First-principles data

We ran HSE06 on a free-standing 2D crystal of Hf3SeS5 (P31m) (2-layer slab) and found that its E_vac − E_CBM is 4.91 eV.

We ran PBEsol on scheelite thorium orthogermanate (001) (t_film = 11.5 Å) and found that its E_vac − E_CBM is 3.03 eV.

We ran r2SCAN+rVV10 on a free-standing 2D crystal of 1T-stannic selenide (P-3m1) (2-layer slab) and found that its E_vac − E_CBM is 5.35 eV. Measurements on SnSe2 (P-3m1) find an electron affinity of 5.18 eV (n-type).

When a (110) slab of orthorhombic tridymite (silicon(IV) oxide) (C222_1) (t_film = 4.4 Å) is calculated with PBE, the E_vac − E_CBM is 2.34 eV. Experiment gives SiO2 (phase not stated) an electron affinity of 0.9 eV.